Computed values

Compound	Symmetry	Method	AgGaTe2–AgGaSe2 mixing energy (P-4m2 endmembers as reference) [meV atom⁻¹]
Ag2Ga2TeSe3	Fmm2, #42	N12	8.212